tetragonal GeTiO₃ (space group P4mm, tetragonal) (lattice parameters set to GeZrO₃ values) was studied in sX-LDA, where its calculated energy gap equals 2.59 eV.
Within HSE12s+SOC, tetragonal LuAsSb (space group P4/nmm, tetragonal) is found to have a calculated energy gap of 0.00 eV.